Simulation summary

## one Au atom on free-standing pristine graphene, at 4% biaxial tension, where it lands, in a periodic sheet of 72 atoms
r²SCAN+rVV10 results
electron work function at the surface on the atom's side: 4.81 eV

## HfO$_2$ with the monoclinic P21/c structure, Sb acceptors on 18.8% of the cation sublattice, O-site vacancies (4.69%) providing charge compensation, stress-free, one quasi-random Hf26Sb6O61 cell
LDA results
remark: not checked against measurements
shortest edge length of the pseudo-cubic unit cell: 5.117 angstrom
second-longest pseudocubic lattice parameter: 5.133 angstrom
longest edge of the pseudocubic cell: 5.324 angstrom